Calculations on an O vacancy with 2 N in place of 2 O beside it near the interface of orthorhombic Hf0.5Zr0.5O2(100) on amorphous SiO2 (in o-Hf₀.₅Zr₀.₅O₂, 0.7 Å away from interface 1) with HSE06 (remark: one site in one model) yield a net spin moment (charge state +1) of 1 μB and a largest Hirshfeld spin of one atom, on N (charge state +1) of 0.65 μB.